intermetallic Pt$_7$Ag$_5$ [No. 25], neutral platinum antisite on the silver site (PtAg) (next to 5 Ag and 7 Pt), supercell of 36 atoms, under platinum-rich conditions; OFR2 (remark: doubtful: it includes the strain energy of another functional's geometry); formation energy E$_f$ 0.18 eV
MgNbPt2 [P4/mmm], neutral Nb-on-Mg antisite, 32-atom cell, from the pure elements; r2SCAN+SOC (remark: doubtful: it includes the strain energy of another functional's geometry); formation energy E$_f$ 1.52 eV
zirconium titanium indium selenide (Zr$_3$TiIn$_3$Se$_8$) [No. 166], neutral indium-site vacancy (VIn), 30-site supercell, all Δμ = 0 relative to the elemental phases; DFT (PBEsol); formation energy E$_f$ -0.42 eV
palladium copper antimonide (Pd$_{12}$CuSb$_3$) [No. 123], neutral palladium-site vacancy (VPd) (site 5 of 5), 32-site supercell, all Δμ = 0 relative to the elemental phases; DFT (r2SCAN); formation energy E$_f$ 0.74 eV
intermetallic Mg$_5$Rh$_4$In [No. 123], neutral magnesium-site vacancy (VMg) (site 1 of 3), 40-site supercell, all Δμ = 0 relative to the elemental phases; BEEF-vdW (remark: doubtful: it includes the strain energy of another functional's geometry); formation energy E$_f$ 3.18 eV
Ca2Pt6Si3 [P31m], neutral Si-on-Pt antisite (10-fold site), 33-atom cell, from the pure elements; OFR2 (remark: doubtful: it includes the strain energy of another functional's geometry); formation energy E$_f$ 0.63 eV
LiNi$_2$IO$_6$ [No. 146], neutral iodine antisite on the lithium site (ILi), 40-site supercell, all Δμ = 0 relative to the elemental phases; DFT (r2SCAN) (remark: doubtful: it includes the strain energy of another functional's geometry); formation energy E$_f$ 8.49 eV
intermetallic La$_2$NiGa$_{10}$ [No. 139], neutral gallium-site vacancy (VGa) (site 3 of 4), 26-site supercell, all Δμ = 0 relative to the elemental phases; DFT (PBEsol); formation energy E$_f$ 0.71 eV
intermetallic TiWCo$_8$Al$_2$ [No. 156], neutral aluminum-site vacancy (VAl) (next to 3 Al, 12 Co and 1 Ti), 36-site supercell, all Δμ = 0 relative to the elemental phases; SevenNet-l3i5 (machine-learned potential); formation energy E$_f$ 2.13 eV
Mn$_3$TeO$_8$ [No. 3], neutral oxygen-site vacancy (VO) (site 4 of 4), 24-site supercell, all Δμ = 0 relative to the elemental phases; hybrid DFT (HSE06) (remark: doubtful: it includes the strain energy of another functional's geometry); formation energy E$_f$ 3.30 eV
Mg2AlBiO6 [R3], neutral O vacancy (site 2 of 2), 40-atom cell, from the pure elements; PBEsol+D3(BJ) (remark: doubtful: it includes the strain energy of another functional's geometry); formation energy E$_f$ 2.06 eV
tin zirconium chloride (SnZrCl$_6$) [No. 148], neutral tin-site vacancy (VSn), 32-site supercell, all Δμ = 0 relative to the elemental phases; hybrid DFT (HSE06) (remark: doubtful: it includes the strain energy of another functional's geometry); formation energy E$_f$ 3.35 eV
intermetallic La$_2$Zn$_4$GaAl$_3$ [No. 115], neutral lanthanum-site vacancy (VLa), 30-site supercell, all Δμ = 0 relative to the elemental phases; TM (remark: doubtful: it includes the strain energy of another functional's geometry); formation energy E$_f$ 5.13 eV
barium arsenide (Ba$_2$As) [No. 225], neutral barium antisite on the arsenic site (BaAs), supercell of 24 atoms, under arsenic-rich conditions; DFT (r2SCAN); formation energy E$_f$ 7.43 eV
Cd$_3$Se$_2$Te [No. 119], neutral interstitial selenium (Se$_{\mathrm{i}}$), 30-site supercell, all Δμ = 0 relative to the elemental phases; DFT (PBEsol); formation energy E$_f$ 1.15 eV
MgCd$_2$SeTe$_2$ [No. 8], neutral selenium-site vacancy (VSe) (next to 2 Cd and 2 Mg), 36-site supercell, all Δμ = 0 relative to the elemental phases; DFT (PBEsol); formation energy E$_f$ 3.21 eV